With PET-OMAD-S (machine-learned potential), we obtain for HfRu2Cu (P4/mmm, no. 123) an average volume per atom of 14.3 A^3/atom.

With r2SCAN, we obtain for Sn3Te (P4/mmm, no. 123) a ΔE_f of -0.03 eV atom⁻¹.